Calculated properties

* tetragonal SnCu4Sr2Ge3 (P-4m2, no. 115), neutral Sr monovacancy (V(Sr)), calculated in a cell of 30 atoms: DFT (r2SCAN) N(E) within ~0.4 eV of EF 0.428 states/eV per atom
* MAX-phase GaV2C, Si atom occupying a Ga lattice site (Si(Ga)), 1 in every 8 substituted: GAM N(E) within ~0.4 eV of EF 0.556 states/eV per atom
* rhombohedral Ti4Hf3N7 (R3m, no. 160), O atom occupying a N lattice site (O(N)) (site 1 of 7), with 4.76% oxygen: DFT (PBEsol) N(E) within ~0.4 eV of EF 0.379 states/eV per atom
* Mg2PdAu8 (C2/m): DFT (PBEsol) N(E) within ~0.4 eV of EF 0.280 states/eV per atom
* L12 Rh3Ta, Re atom occupying a Ta lattice site (Re(Ta)), 1 in every 8 substituted: r2SCAN+SOC N(E) within ~0.4 eV of EF 0.582 states/eV per atom
* orthorhombic AlInZnZr (Pmmm, no. 47), Li atom occupying a Zn lattice site (Li(Zn)), 1 in every 8 substituted: DFT (r2SCAN) N(E) within ~0.4 eV of EF 0.270 states/eV per atom
* In2GaSb3 (C2/m), Sn substituting for Ga, 1 in 4: TM N(E) within ~0.4 eV of EF 0.379 states/eV per atom
* TiNb10 (C2/m): DFT (r2SCAN) N(E) within ~0.4 eV of EF 1.415 states/eV per atom
* hexagonal Al3Cu2Sc (P6/mmm, no. 191): hybrid DFT (HSE06) N(E) within ~0.4 eV of EF 0.243 states/eV per atom
* rhombohedral Pd3Co2 (R-3m, no. 166): DFT (r2SCAN) N(E) within ~0.4 eV of EF 1.009 states/eV per atom, spin polarisation in the vicinity of the Fermi level -55.29 %, maximum spin magnetic moment on a single atom 2.108 μB
* rhombohedral Ge9C (R3m, no. 160), Si atom occupying a Ge lattice site (Si(Ge)) (site 8 of 9), 1 in every 36 substituted: DFT (r2SCAN) N(E) within ~0.4 eV of EF 0.069 states/eV per atom
* cubic SnTi3C (Pm-3m, no. 221): vdW-DF-cx N(E) within ~0.4 eV of EF 1.137 states/eV per atom, modulus of rigidity (Hill average) 41.39 GPa, Young's modulus (Voigt–Reuss–Hill average) 114.1 GPa, elastic tensor component C11 210.9 GPa, elastic tensor component C12 130.3 GPa, elastic tensor component C44 42.13 GPa
* MnSnPb (Ima2): DFT (r2SCAN) N(E) within ~0.4 eV of EF 0.623 states/eV per atom, spin polarisation in the vicinity of the Fermi level -29.01 %, maximum spin magnetic moment on a single atom 3.438 μB
* tetragonal In7Pt2Ca (I4/mmm, no. 139), neutral In monovacancy (V(In)) (5-fold site), calculated in a cell of 30 atoms: vdW-DF-cx N(E) within ~0.4 eV of EF 0.406 states/eV per atom
* Zr2Pt2GaAl (P-6m2), Ge substituting for Ga, 1 in 6: DFT (r2SCAN) N(E) within ~0.4 eV of EF 0.608 states/eV per atom
* La2Pd5P2 (P4/mmm): r2SCAN+rVV10 N(E) within ~0.4 eV of EF 0.285 states/eV per atom
* rhombohedral Ru8Nb3TaTi4 (R-3m, no. 166), W atom occupying a Ti lattice site (W(Ti)) (site 1 of 2), with 25% tungsten: TASK N(E) within ~0.4 eV of EF 0.666 states/eV per atom
* tetragonal Zn2Ag5Ca2 (P4/mmm, no. 123), Cd atom occupying a Zn lattice site (Cd(Zn)), 1 in every 8 substituted: GAM N(E) within ~0.4 eV of EF 0.401 states/eV per atom
* tetragonal Al4PtCo3 (P4/mmm, no. 123), Zn atom occupying an Al lattice site (Zn(Al)), 1 in every 16 substituted: HISS N(E) within ~0.4 eV of EF 0.243 states/eV per atom
* TiV (P4/nmm): TM N(E) within ~0.4 eV of EF 1.571 states/eV per atom
* rhombohedral Co7Nb4Ti2 (R3m, no. 160), Hf atom occupying a Ti lattice site (Hf(Ti)) (15-fold site), 1 in every 8 substituted: r2SCAN+rVV10 N(E) within ~0.4 eV of EF 1.061 states/eV per atom, spin polarisation in the vicinity of the Fermi level -5.26 %, net magnetic moment of the simulation cell (spin only) 36.47 μB, maximum spin magnetic moment on a single atom 1.833 μB
* Ni2AgAl3 (P4/mmm): DFT (r2SCAN) N(E) within ~0.4 eV of EF 0.324 states/eV per atom
* tetragonal CuPt2Y (P4/mmm, no. 123), neutral antisite Y on the Cu sublattice (Y(Cu)), calculated in a cell of 32 atoms: hybrid DFT (HSE06) (remark: doubtful) N(E) within ~0.4 eV of EF 0.212 states/eV per atom
* NbWS2Te2, sheet: HISS N(E) within ~0.4 eV of EF 0.403 states/eV per atom
* B2 AlIr (Pm-3m, no. 221), Sc atom occupying an Ir lattice site (Sc(Ir)), 1 in every 16 substituted: hybrid DFT (HSE06) N(E) within ~0.4 eV of EF 0.288 states/eV per atom
* hexagonal Zr5Sb3As (P6_3/mcm, no. 193), Sn atom occupying a Sb lattice site (Sn(Sb)), 1 in every 12 substituted: DFT (r2SCAN) N(E) within ~0.4 eV of EF 0.518 states/eV per atom
* TiTaNb2N4 (P4mm): optB88-vdW N(E) within ~0.4 eV of EF 0.450 states/eV per atom
* Ge2Si5C5Sn2 (R3m), Pb substituting for Ge (site 2 of 2), 1 in 6: r2SCAN+rVV10 N(E) within ~0.4 eV of EF 0.142 states/eV per atom
* tetragonal PdTa (P4/nmm, no. 129), Au atom occupying a Pd lattice site (Au(Pd)), 1 in every 16 substituted: HSE12s N(E) within ~0.4 eV of EF 0.457 states/eV per atom
* orthorhombic RhMo3Nb4 (Pmmm, no. 47), Hf atom occupying a Nb lattice site (Hf(Nb)) (next to 4 Mo and 4 Rh), 1 in every 16 substituted: r2SCAN+SOC N(E) within ~0.4 eV of EF 0.619 states/eV per atom
* Rb2CoNi2S4 (Fmmm), neutral Co vacancy, 36-atom cell: DFT (PBEsol) N(E) within ~0.4 eV of EF 0.415 states/eV per atom, spin polarisation in the vicinity of the Fermi level -49.88 %, net magnetic moment of the simulation cell (spin only) 4.993 μB, maximum spin magnetic moment on a single atom 1.049 μB
* tetragonal CoIrW2 (P4/mmm, no. 123), neutral antisite Ir on the W sublattice (Ir(W)), calculated in a cell of 32 atoms: DFT (r2SCAN) N(E) within ~0.4 eV of EF 0.532 states/eV per atom